* LaY3S4 in Cmmm: r²SCAN N_5d(EF) of La in states/(eV·La atom) 0.73, N_4f(EF) of La in states/(eV·La atom) 0.22, N_4d(EF) of Y in states/(eV·Y atom) 0.71, N_3p(EF) of S in states/(eV·S atom) 0.072
* Ca5In2Si2 in Cmce: r²SCAN N_3d(EF) of Ca in states/(eV·Ca atom) 0.41, N_5s(EF) of In in states/(eV·In atom) 0.026, N_5p(EF) of In in states/(eV·In atom) 0.86, N_3p(EF) of Si in states/(eV·Si atom) 0.79
* Sc2H in Pna21: r²SCAN N_3d(EF) of Sc in states/(eV·Sc atom) 0.80, N_1s(EF) of H in states/(eV·H atom) 0.010
* La4NiB14 in P4/mnc: r²SCAN N_5d(EF) of La in states/(eV·La atom) 0.24, N_4f(EF) of La in states/(eV·La atom) 0.050, N_3d(EF) of Ni in states/(eV·Ni atom) 0.42, N_2p(EF) of B in states/(eV·B atom) 0.098
* Au2ZrSn in P4/mmm: r²SCAN N_5d(EF) of Au in states/(eV·Au atom) 0.17, N_4d(EF) of Zr in states/(eV·Zr atom) 1.33, N_5s(EF) of Sn in states/(eV·Sn atom) 0.037, N_5p(EF) of Sn in states/(eV·Sn atom) 0.19
* Mg2Pd3In in P-3m1: r²SCAN N_4d(EF) of Pd in states/(eV·Pd atom) 0.21, N_5s(EF) of In in states/(eV·In atom) 0.082, N_5p(EF) of In in states/(eV·In atom) 0.57
* V5Mo4Cr in P4/mmm: r²SCAN N_3d(EF) of V in states/(eV·V atom) 0.71, N_4d(EF) of Mo in states/(eV·Mo atom) 0.47, N_3d(EF) of Cr in states/(eV·Cr atom) 0.68
* La5Cu2Sb in I4/mcm: r²SCAN N_5d(EF) of La in states/(eV·La atom) 1.12, N_4f(EF) of La in states/(eV·La atom) 0.11, N_3d(EF) of Cu in states/(eV·Cu atom) 0.13, N_5s(EF) of Sb in states/(eV·Sb atom) 0.029, N_5p(EF) of Sb in states/(eV·Sb atom) 0.16
* La2Au3InGe4 in P-4m2: r²SCAN N_5d(EF) of La in states/(eV·La atom) 0.30, N_4f(EF) of La in states/(eV·La atom) 0.14, N_5d(EF) of Au in states/(eV·Au atom) 0.099, N_5s(EF) of In in states/(eV·In atom) 0.079, N_5p(EF) of In in states/(eV·In atom) 0.093, N_4s(EF) of Ge in states/(eV·Ge atom) 0.050
* Hf2Mn in Cmcm: r²SCAN N_5d(EF) of Hf in states/(eV·Hf atom) 0.60, N_3d(EF) of Mn in states/(eV·Mn atom) 0.34
* Y3Ni2Si4 in C2/m: r²SCAN N_4d(EF) of Y in states/(eV·Y atom) 0.56, N_3d(EF) of Ni in states/(eV·Ni atom) 0.44, N_3p(EF) of Si in states/(eV·Si atom) 0.24
* Ni8Pt in I4/mmm: r²SCAN N_3d(EF) of Ni in states/(eV·Ni atom) 1.18, N_5d(EF) of Pt in states/(eV·Pt atom) 0.51
* FeIrAs6 in C2/m: r²SCAN N_3d(EF) of Fe in states/(eV·Fe atom) 0.089, N_5d(EF) of Ir in states/(eV·Ir atom) 0.012, N_4s(EF) of As in states/(eV·As atom) 0.002, N_4p(EF) of As in states/(eV·As atom) 0.018
* Ba3Fe2NbO9 in P-3m1: r2SCAN+U N_5d(EF) of Ba in states/(eV·Ba atom) 0.001, N_3d(EF) of Fe in states/(eV·Fe atom) 0.14, N_4d(EF) of Nb in states/(eV·Nb atom) 0.022, N_2p(EF) of O in states/(eV·O atom) 0.13
* NiZrS2 in Pnma: r²SCAN N_3d(EF) of Ni in states/(eV·Ni atom) 0.026, N_4d(EF) of Zr in states/(eV·Zr atom) 0.031, N_3p(EF) of S in states/(eV·S atom) 0.006
* K2UTe2Se in C2/m: r2SCAN+rVV10 N_6d(EF) of U in states/(eV·U atom) 0.052, N_5f(EF) of U in states/(eV·U atom) 0.79, N_5s(EF) of Te in states/(eV·Te atom) 0.003, N_5p(EF) of Te in states/(eV·Te atom) 0.053, N_4p(EF) of Se in states/(eV·Se atom) 0.026